{"formula": "Nb3In on a Si (100) substrate", "xc": "r2SCAN with HSE06 band edges", "remark": "this method failed its lab check", "E_c − E_F at the interface [eV]": 0.37, "E_F − E_v at the interface [eV]": 0.75}
{"formula": "RuAl on a BAs (110) substrate", "xc": "r2SCAN with HSE06 band edges", "remark": "this method failed a lab check: a barrier's change between two contacts on one III–V crystal; this method failed a lab check: a barrier's change between two nitrides or other such compounds on Si or Ge", "E_c − E_F at the interface [eV]": 1.18, "E_F − E_v at the interface [eV]": 0.58}
{"formula": "ErBi on a ZnO (0001) substrate", "xc": "r2SCAN with HSE06 band edges", "remark": "this method failed its lab check; 4f levels left out", "E_c − E_F at the interface [eV]": -0.40, "E_F − E_v at the interface [eV]": 2.90}
{"formula": "Hf3Ge2 (100) contact on GeAsSe (001)", "xc": "r2SCAN+rVV10 with HSE06 band edges", "remark": "this method failed a lab check: a barrier's change between two metals on one substrate", "E_c − E_F at the interface [eV]": 1.13, "E_F − E_v at the interface [eV]": 1.14}
{"formula": "Fm-3m Ir(111) on P3121 Se(10-10)", "xc": "r2SCAN+rVV10 with HSE06 band edges", "remark": "this method failed a lab check: a barrier's change between two metals on one substrate", "E_c − E_F at the interface [eV]": 1.14, "E_F − E_v at the interface [eV]": 0.43}
{"formula": "PdGe on a diamond (111) substrate", "xc": "r2SCAN with HSE06 band edges", "remark": "this method failed its lab check", "E_c − E_F at the interface [eV]": 4.27, "E_F − E_v at the interface [eV]": 1.03}
{"formula": "RuO2 (100) contact on cubic HfO2 (111)", "xc": "r2SCAN+rVV10 with HSE06 band edges", "remark": "this method failed a lab check: a barrier's change between two metals on one substrate", "E_c − E_F at the interface [eV]": 3.33, "E_F − E_v at the interface [eV]": 2.10}
{"formula": "LaMg (100) contact on MgF2 (110)", "xc": "r2SCAN+rVV10 with HSE06 band edges", "remark": "this method failed a lab check: a barrier's change between two metals on one substrate", "E_c − E_F at the interface [eV]": 1.76, "E_F − E_v at the interface [eV]": 7.87}
{"formula": "amorphous Ge0.6Al0.4O1.8 on 4H-SiC", "xc": "r2SCAN with hybrid band edges", "remark": "a learned potential made the glass; this method failed a lab check: barrier for electrons", "conduction band offset (Ge0.6Al0.4O1.8 relative to 4H-SiC) [eV]": 0.204}
{"formula": "PtZn on a Si (111) substrate", "xc": "r2SCAN with HSE06 band edges", "remark": "this method failed its lab check", "E_c − E_F at the interface [eV]": 0.49, "E_F − E_v at the interface [eV]": 0.63}
{"formula": "Zn (0001) contact on LaTaO4 (001)", "xc": "r2SCAN+rVV10 with HSE06 band edges", "remark": "this method failed a lab check: a barrier's change between two metals on one substrate", "E_c − E_F at the interface [eV]": 0.94, "E_F − E_v at the interface [eV]": 4.06}
{"formula": "NbO on a ZnO (000-1) substrate", "xc": "r2SCAN with HSE06 band edges", "remark": "this method failed its lab check", "E_c − E_F at the interface [eV]": -0.37, "E_F − E_v at the interface [eV]": 2.87}